Crystal & Symmetry & Functional & Enthalpy of formation [eV/atom] \\
\hline
NaNi2GeO6 & P1 & r2SCAN+rVV10 & -1.46 \\